First-principles data

[PET-MAD-S 1.6 (machine-learned potential)] BaMgAsBr in P4/nmm: mean atomic volume = 30 Å³ per atom
[PET-MAD-S 1.6 (machine-learned potential)] AuBiOTe in No. 67, at 1.5 GPa: mean atomic volume = 21 Å³ per atom
[Tersoff (force field)] B3 ZnO, uniaxially strained by +1.2% along [001]: strain energy per atom = 0.614 meV per atom, applied uniaxial stress (σ > 0 for tension) = 1.474 GPa
[r²SCAN+rVV10] Ba4AlGa3O10 in No. 42: average electron effective mass = 0.25 m0
[MS-PBEl] WCo3Al2 in P4/mmm: mean atomic volume = 12 Å³ per atom
[WC] AuHg2BSe2S2 in Pmn21: calculated lowest direct band-gap energy E_dir = 0.727 eV
[HISS] Nb4InC2P in P-6m2: mean atomic volume = 14 Å³ per atom
[hybrid DFT (HSE06)] K2CaSnS4 in No. 10 (remark: without LO-TO splitting): highest-frequency Γ mode without LO–TO splitting = 290 cm-1
[hybrid DFT (HSE06)] Mg4ZnSe5 in No. 160, uniaxially strained by +3% along [1-100]: average lateral strain = -0.944 %
[PET-MAD-S 1.6 (machine-learned potential)] Mg3ZnAg2 in No. 123: lowest Γ-point phonon frequency excluding acoustic modes (imaginary reported as negative) = 80.75 cm-1
[PET-MAD-S 1.6 (machine-learned potential)] Rb2Cu2HfS4 in No. 21, uniaxially strained by +3% along [001]: mean atomic volume = 25 Å³ per atom
[DFT-PBEsol] TiRu7 in No. 225: polycrystalline longitudinal elastic wave velocity vl = 6.749 km s⁻¹, transverse sound velocity vt of the polycrystalline aggregate = 3.757 km s⁻¹, Debye characteristic temperature from elastic data = 522.5 K